Crystal  Space group  System  Functional  Energy of substitution [eV]
MgCd4S2Se3  Cm  Li substituting for Cd (site 2 of 4), 1 in 12  r²SCAN  0.25
RbBeI3  C2/m  Br atom occupying an I lattice site (3-fold site), 1 in 18  r²SCAN  -0.69
lanthanum fluorosulfide  P-6m2  Cl atom occupying a F lattice site, 1 in 18  SevenNet-l3i5 (machine-learned potential)  3.92
cation-ordered orthorhombic zinc titanium nitride  -  In atom occupying a Ti lattice site, 1 in 8  GGA-PBEsol  5.46